Computed values

InGa<sub>2</sub>TeSe<sub>2</sub> in P3m1, +3.6% biaxial strain in the (0001) plane / r2SCAN+D3(BJ) / mean atomic volume: 29 Å³ per atom
CuAg<sub>2</sub>SbTe<sub>4</sub> in Cmmm / MS0 (remark: doubtful: the cell and its end members may not have kept one structure) / formation energy referenced to the C2/m phases of Ag<sub>3</sub>SbTe<sub>4</sub> and Cu<sub>3</sub>SbTe<sub>4</sub>: 0.484 meV/atom
Ga<sub>2</sub>AlP<sub>2</sub>Bi in I-4m2 / r²SCAN / formation energy per atom: -0.3 eV/atom
Ti-In compound Ti<sub>5</sub>In in P-62m / HSE06 / elastic modulus C<sub>33</sub>: 243.8 GPa / elastic modulus C<sub>44</sub>: 63.35 GPa / VRH Poisson's ratio: 0.272 / longitudinal wave velocity of the polycrystalline aggregate: 6.218 km/s / polycrystalline transverse sound velocity: 3.480 km/s / Debye temperature (elastic): 442.4 K